DFT results

1. tetragonal CsTl(SeH)2 (I4/m, No. 87), As_Se center: r2SCAN+rVV10, against HSE06's band edges deepest defect level measured from the nearest band edge 0.91 eV, donor ionisation energy (EC − ED) 0.91 eV, EA − EV of the dopant 1.64 eV
2. monoclinic phosphorus(III) oxide (P4O6) (P21/m, No. 11), F_O center: r2SCAN+rVV10, against HSE06's band edges deepest defect level measured from the nearest band edge 2.04 eV, dopant donor level below the CBM 2.04 eV, acceptor transition level relative to the valence band maximum 2.85 eV
3. cubic ordered Mg0.75Zn0.25Se (P-43m, No. 215), H_i center: r2SCAN+rVV10, against HSE06's band edges deepest defect level measured from the nearest band edge 1.36 eV, donor ionisation energy (EC − ED) 1.36 eV, acceptor transition level relative to the valence band maximum 1.88 eV, formation energy of interstitial H⁺ with the Fermi level at the valence band maximum 0.21 eV
4. rhombohedral CsTbS2 (R-3m, No. 166), H_i center: r2SCAN+rVV10, against HSE06's band edges (remark: 4f levels left out) deepest defect level measured from the nearest band edge 0.98 eV, donor ionisation energy (EC − ED) 0.98 eV, acceptor transition level relative to the valence band maximum 2.01 eV